H4CdZnO4 (P2/m), sheet, 2 layers by HSE06@PBE => electron affinity χ 1.6 eV
ordered PtS<sub>0.5</sub>Se<sub>1.5</sub> (P2/m, No. 10) by rev-vdW-DF2 => electronic DOS in a window of about ±0.4 eV centered on the Fermi energy 0.272 states/eV per atom
Ti2MoWFe8 (P3m1) by DFT-PBEsol (remark: doubtful) => mean atomic volume 12 Å³/atom
Nb<sub>2</sub>TaN<sub>3</sub> (P-6m2, No. 187), C<sub>N</sub> (next to 3 Nb and 3 Ta), 16.7% C by DFT-PBE => lattice constant a 2.969 Å, c 8.635 Å, avg. dopant–NN distance (6 neighbors) 2.230 Å, volume change per atom 0.877 %
gray tin (elemental tin), P<sub>Sn</sub>, 1 in 32 by rev-vdW-DF2 (remark: doubtful: it includes the strain energy of another functional's geometry) => substitution energy E<sub>sub</sub> 0.5 eV
Au<sub>3</sub>Na<sub>2</sub> (Immm, No. 71) by PET-MAD-S 1.6 (machine-learned potential) => E<sub>form</sub> -0.3 eV/atom
La3YGe2I4 (Pm) by PBE+D3(BJ) => E<sub>form</sub> -1.5 eV/atom
ordered Ga<sub>0.5</sub>Al<sub>0.5</sub>Sb<sub>0.25</sub>As<sub>0.75</sub> (P-4m2, No. 115), Ge<sub>Sb</sub>, 1 in 4 by DFT-PBEsol => lattice constant a 4.067 Å, c 11.68 Å, avg. dopant–NN distance (4 neighbors) 2.484 Å, volume change per atom -1.291 %
ordered SrZr<sub>0.5</sub>Ti<sub>0.5</sub>O<sub>3</sub> (Amm2, No. 38) by MACE-MPA-0 (machine-learned potential) => mean atomic volume 14 Å³/atom
chromium tetraboride (Immm, No. 71), (110) surface plane, 4.9 Å film by DFT-PBEsol (remark: doubtful) => mean distance to the closest neighbouring atom 1.750 Å, film thickness (nucleus to nucleus) 3.118 Å, minimum nearest-neighbour distance 1.644 Å
AlIn<sub>5</sub>As<sub>6</sub> (Cm, No. 8), P<sub>As</sub> (site 5 of 6), 1 in 18 by r2SCAN+D3(BJ) => computed maximum gap around the Fermi energy 0.533 eV, computed gap between the highest occupied and lowest unoccupied levels 0.533 eV
ordered Hf<sub>0.6</sub>Zr<sub>0.4</sub>N (C2/m, No. 12), Sn<sub>Hf</sub> (site 2 of 2), 1 in 9 by DFT-PBEsol => lattice constant a 5.561 Å, length of lattice vector b 3.212 Å, c 13.27 Å, avg. dopant–NN distance (6 neighbors) 2.287 Å, volume change per atom 1.519 %
Ga<sub>2</sub>La (Imma, No. 74), (001) surface plane, 4.2 Å film by vdW-DF-C09 => work function Φ 2.5 eV
TaNb2C3 (Immm), (010) surface, 4.4 Å film by rev-vdW-DF2 => computed energy band gap 0.0 eV
ordered SrHf<sub>0.5</sub>Zr<sub>0.5</sub>S<sub>3</sub> (I4/m, No. 87) by MACE-MPA-0 (machine-learned potential) => highest zone-center phonon frequency of the computed cell 419.2 cm⁻¹
ordered TiSe<sub>1.5</sub>Te<sub>0.5</sub> (P3m1, No. 156) by LDA (VWN) => electronic DOS in a window of about ±0.4 eV centered on the Fermi energy 0.646 states/eV per atom
Li<sub>4</sub>GeS<sub>2</sub>O<sub>2</sub> (Cmcm, No. 63) by SevenNet-0+D3(BJ) (machine-learned potential) (remark: doubtful: the cell and its end members may not have kept one structure) => mixing enthalpy with respect to Cmcm Li<sub>4</sub>GeO<sub>4</sub> and Cmcm Li<sub>4</sub>GeS<sub>4</sub> 91.56 meV/atom
ordered Hf<sub>0.5</sub>Zr<sub>0.5</sub>O<sub>2</sub> (P-4m2, No. 115), neutral V<sub>Hf</sub>, 24-atom cell by DFT-PBE => total magnetization of the cell 4.001 μB, largest local spin magnetic moment μ<sub>spin</sub> 0.577 μB
In6Al (C2/m), (100) surface, 11.7 Å film by rev-vdW-DF2 => electronic DOS in a window of about ±0.2 eV centered on the Fermi energy 0.504 states/eV per atom
w-aluminium nitride, neutral V<sub>N</sub>, 36-atom cell by DFT (LDA) (remark: doubtful: the moment doesn't fit the electron count, so bands are partly filled on this k-mesh) => total magnetization of the cell 0.555 μB, largest local spin magnetic moment μ<sub>spin</sub> 0.087 μB
ordered Zr<sub>0.5</sub>Ti<sub>0.5</sub>Se<sub>2</sub>, Sb<sub>Se</sub> (next to 2 Ti and 1 Zr) in a sheet, 1 in 24 by PET-OMat-S (machine-learned potential) => substitution energy E<sub>sub</sub> 2.1 eV
CeTh<sub>2</sub>O<sub>6</sub> (Immm, No. 71), neutral V<sub>O</sub> (next to 2 Ce and 2 Th), 36-atom cell, from the pure elements by SevenNet-l3i5+D3(BJ) (machine-learned potential) => ΔE<sub>f</sub> 4.2 eV
Ge<sub>3</sub>Bi<sub>3</sub>Sb<sub>2</sub>AsSe<sub>12</sub>, freestanding sheet by DFT-r2SCAN (remark: doubtful) => VBM depth below vacuum 4.9 eV
gold diantimonide (Pa-3, No. 205) by DFT (LDA) => electronic DOS in a window of about ±0.4 eV centered on the Fermi energy 0.398 states/eV per atom
TiNbGe4 (C2), Hf substituting for Ti, 1 in 5 by DFT-PBE => substitution energy E<sub>sub</sub> -0.1 eV
MgHgSeTe (P3m1), neutral O interstitial, 36-atom cell by DFT-PBE => computed gap between the highest occupied and lowest unoccupied levels 0.000 eV
MnLiAs (P4/nmm, No. 129), neutral Li<sub>As</sub>, 24-atom cell by DFT-PBEsol (remark: doubtful) => electronic DOS in a window of about ±0.4 eV centered on the Fermi energy 0.346 states/eV per atom
ordered GeS<sub>0.5</sub>Se<sub>0.5</sub> (Pmn2<sub>1</sub>, No. 31), neutral Ge<sub>i</sub>, 32-atom cell by rev-vdW-DF2 => largest atomic shift in the host crystal 1.449 Å
Ga2In3As5 (Cm), neutral Ga vacancy (site 2 of 2), 40-atom cell, from the pure elements by DFT (LDA) (remark: doubtful: it includes the strain energy of another functional's geometry) => ΔE<sub>f</sub> 3.2 eV
nickel disilicide (Immm, No. 71), In<sub>Si</sub>, under +2% of biaxial strain in the (110) plane, 1 in 16 by DFT (LDA) => electronic DOS in a window of about ±0.4 eV centered on the Fermi energy 0.283 states/eV per atom
LiCuS (P42/mmc), (101) surface, 9.5 Å film by PBE+D3 (remark: doubtful: it includes the strain energy of another functional's geometry) => surface energy per unit area 0.8 J/m^2
B31 rhodium monogermanide, (100) surface plane, 11.4 Å film by DFT-PBEsol => electronic DOS in a window of about ±0.2 eV centered on the Fermi energy 0.578 states/eV per atom